Formula; Space group; Case; Theory; Remark; Result; experimental value
anorpiment (As2S3); P-1; Zn substituting for As (site 1 of 4), 1 in 16; LDA; -; "calculated widest gap near the Fermi level 1.604 eV; calculated gap between filled and empty levels 0.000 eV"; undoped As2S3 (amorphous, glass): band gap = 2.5 eV
Ag6Ni2RhAu3; Cmmm, No. 65; -; LDA; doubtful: it includes the strain energy of another functional's geometry; energy of mixing from Ag2NiAu and Ag2RhAu in the P4/mmm structure 7.497 meV/atom; -
HfPdZn4; P4/mmm, No. 123; neutral palladium-on-zinc antisite (Pd_Zn) (13-fold site), pure-element reservoirs, 24-atom supercell; HSE; doubtful: it includes the strain energy of another functional's geometry; formation energy -1.18 eV; -
HfRhPdSn; F-43m; (110) surface, 4.6 Å film; GGA-PBEsol; -; calculated band gap 0.00 eV; -
Ti2Ir6B; Fm-3m; -; optB88-vdW; -; density of states within about 0.4 eV of the Fermi level 0.405 states/eV per atom; -
CaIn3; P63/mmc, No. 194; -; GGA-PBEsol; -; density of states within about 0.4 eV of the Fermi level 0.497 states/eV per atom; -
GdTlS2; R-3m, No. 166; phosphorus-for-sulfur substitution (P_S), 7.14% P substitution; HSE; doubtful; "net spin moment of the cell 48.25 μB; largest spin moment on one atom 6.865 μB"; -
Hf3TaS2Se6; P2/m; -; r²SCAN+D3(BJ); -; mean spacing of the layers 6.151 Å; -
RbCaVI4Cl2; C2; -; r²SCAN; -; formation energy -1.68 eV per atom; -
CoGa2Al6; P-62m, No. 189; -; r²SCAN+rVV10; -; volume 15.5 Å³ per atom; -
Rb3TlTa2S2Br10; Pmm2, No. 25; -; vdW-DF3-opt2; doubtful: it includes the strain energy of another functional's geometry; formation energy -1.47 eV per atom; -
rhombohedral nickel subselenide; R32, No. 155; (10-10) surface, 5.1 Å slab; HSE; -; density of states within about 0.2 eV of the Fermi level 0.236 states/eV per atom; -